First-principles data

- Rb$_3$AcU$_2$Se$_6$ in C2/m, No. 12: r2SCAN+rVV10 nearest neighbours (U–Se) 2.99 Å, nearest neighbours (Ac–Se) 3.11 Å, nearest neighbours (Rb–Se) 3.40 Å
- Sm$_2$CoPdO$_6$ in P2$_1$/c, No. 14: r2SCAN+U nearest neighbours (Pd–O) 2.01 Å, nearest neighbours (Co–O) 2.02 Å, nearest neighbours (Sm–O) 2.31 Å
- EuGa2 in Imma: DFT-r2SCAN nearest neighbours (Ga–Ga) 2.64 Å, nearest neighbours (Eu–Ga) 3.11 Å
- Ba$_2$V$_5$O$_8$(PO$_4$)$_4$ in Cm, No. 8: r2SCAN+U nearest neighbours (P–O) 1.50 Å, nearest neighbours (V–O) 1.55 Å, nearest neighbours (Ba–O) 2.70 Å
- Na4MgIn3 in P-4m2: DFT-r2SCAN nearest neighbours (Na–In) 3.15 Å, nearest neighbours (Na–Na) 3.15 Å, nearest neighbours (Mg–In) 3.18 Å
- IrAuSn$_2$ in P$\bar{3}$m1, No. 164: DFT-r2SCAN nearest neighbours (Ir–Sn) 2.70 Å, nearest neighbours (Ir–Au) 2.75 Å
- Li$_2$Mg$_3$Cl$_8$ in C2/m, No. 12: DFT-r2SCAN nearest neighbours (Li–Cl) 2.38 Å, nearest neighbours (Mg–Cl) 2.45 Å
- CaMg$_3$Cu in Cmmm, No. 65: DFT-r2SCAN nearest neighbours (Mg–Cu) 2.66 Å, nearest neighbours (Ca–Cu) 3.08 Å